First-principles data

Calculations on antimony replacing gallium (Sb_Ga) in zinc-blende GaP (F-43m) (charge -1, spin 1/2, about C3v symmetry, nucleus: P with 3 Ga at 2.33 to 2.34 Å, 2.99 Å from the atom with the most spin) with HSE06 hybrid DFT (remark: the isotropic part lacks core polarization) yield an isotropic ³¹P hyperfine coupling a of 595 MHz and an axial ³¹P hyperfine coupling b (A∥ = a + 2b) of 29.1 MHz.